DFT results

[r²SCAN] Sc₄ZrRh [C2/m]: DOS(E_F) = 0.84 per eV per atom